DFT results

VTaO$_{4}$(001) surface in P2$_{1}$/c, No. 14, 10.0 Å film | DFT-PBEsol | surface energy σ: 1.37 J/m^2
CdHgS2 in P-4m2, (100) surface, 6.2 Å film | DFT-r2SCAN | surface energy σ: 0.39 J/m^2
AgCrTe$_{2}$(11$\bar{2}$0) surface in R$\bar{3}$m, No. 166, 3.9 Å film | r2SCAN+rVV10 | surface energy σ: 0.48 J/m^2
Nb$_{3}$W$_{4}$Mo$_{4}$(110) surface in C2/m, No. 12, 8.9 Å film | DFT-r2SCAN | surface energy σ: 3.17 J/m^2